Computed values

When neutral Cu in an interstitial position in MgZn4S3Te2 (Cm, No. 8) (30-atom supercell, elemental reference states) is calculated with DFT (r2SCAN), the ΔE_f is 2.02 eV.

We ran BEEF-vdW on a neutral Ge vacancy (4-fold site) in barium zinc indium germanide (Ba2Zn4InGe3) (P-4m2, No. 115) (30-atom supercell, elemental reference states) (remark: doubtful: it includes the strain energy of another functional's geometry) and found that its ΔE_f is 0.79 eV.

We ran DFT (r2SCAN) on a neutral S vacancy (4-fold site) in copper antimony disulfide (P-1, No. 2) (32-atom supercell, elemental reference states) and found that its ΔE_f is 1.32 eV.

When neutral antisite In on the Ti sublattice (next to 4 Sn and 8 Ti) in Ti-In-Sn compound Ti5In2Sn (I4/mmm, No. 139) (40-atom supercell, elemental reference states) is calculated with DFT-PBEsol, the ΔE_f is 0.27 eV.

We ran SOGGA on a neutral S vacancy (site 3 of 4) in CdZnSSe (R3m, No. 160) (48-atom supercell, elemental reference states) (remark: doubtful: it includes the strain energy of another functional's geometry) and found that its ΔE_f is 2.65 eV.

We ran DFT-PBEsol on a neutral La vacancy (next to 3 Rh) in La-Rh-Co compound La8Rh3Co (R-3m, No. 166) (24-atom supercell, elemental reference states) and found that its ΔE_f is 2.10 eV.

We ran BEEF-vdW on neutral Cu in an interstitial position in magnesium molybdate (Cmcm, No. 63) (36-atom supercell, elemental reference states) (remark: doubtful: it includes the strain energy of another functional's geometry) and found that its ΔE_f is 2.51 eV.

When a neutral Te self-interstitial in indium mercury telluride (In2HgTe2) (P-1, No. 2) (30-atom supercell, elemental reference states) is calculated with DFT-PBEsol (remark: doubtful: a label or description may not fit the structure that was computed), the ΔE_f is 0.12 eV.